Compound	Space group	Case	Method	Remark	Result
CoTi2O5	Cmcm	-	Meep, on r2SCAN+U with the gap of HSE06	-	extinction ratio of the wire grid at 365 nm 0.5 dB; pass-axis transmittance of the wire grid at 365 nm 96 %
PbCuAsO4	P2/c	temperature: 600, bands: hse06, carriers: electrons, doping: 19	AMSET without the carriers' screening of phonons (r2SCAN's bands fitted to HSE06's, with spin-orbit coupling)	-	n-type carrier mobility at 600 K computed with AMSET 4 cm2/V·s; AMSET-calculated n-type mobility at 600 K along the axis with the second-highest mobility 3 cm2/V·s; ratio of POP to total scattering rate for electrons in the pristine crystal at T = 600 K 99 %; Fröhlich scattering rate for electrons in the pristine material at 600 K 550.0 per ps; AMSET-calculated mobility at 600 K for an electron concentration of 10¹⁹ cm⁻³ 3 cm2/V·s; AMSET n-type conductivity at 600 K for n = 10¹⁹ cm⁻³ 5 S/cm
intermetallic YIr$_2$Ga$_2$	P4/nmm	-	r²SCAN	-	D$_{calc}$ 11.34 g cm⁻³; decomposition energy ΔE$_d$ (compound minus competing phases) 6 meV per atom; E$_{coh}$ 5.61 eV atom⁻¹; N(E$_F$) 0.41 per eV per atom
KMn3O6	C2/c	-	Boltzmann equation in r2SCAN+U	without scattering by spins	lattice thermal conductivity anisotropy κ$_{max}$/κ$_{min}$ at room temperature (r2SCAN+U, BTE) 12.12; minimum over directions of the lattice thermal conductivity κ$_l$ at room temperature from Boltzmann transport using r2SCAN with a Hubbard U correction 1.25 W/(m·K); average lattice thermal conductivity at room temperature (r2SCAN+U) 7.13 W/(m·K)
Hf2CuSi4	Cmcm	-	r2SCAN+rVV10	-	net magnetic moment μ 0.00 μB per atom
Sc$_2$NiAs (scandium nickel arsenide)	Amm2	-	r2SCAN+rVV10	-	D$_{calc}$ 5.30 g cm⁻³; decomposition energy ΔE$_d$ (compound minus competing phases) 33 meV per atom; E$_{coh}$ 5.10 eV atom⁻¹; N(E$_F$) 0.44 per eV per atom
CdBeGe$_2$N$_4$	I$\bar{4}$	-	HSE	-	theoretical direct gap E$_g$^dir 2.99 eV
Ga$_3$Te (gallium telluride)	R$\bar{3}$m	-	r2SCAN+rVV10	-	hyperbolic bandwidth 0.00 eV; C*$_{ab}$ 2; L* 90; colour coordinate a* 2; b* color value (+ yellow, − blue) 0.0; minimum ħω_p over polarizations 7.25 eV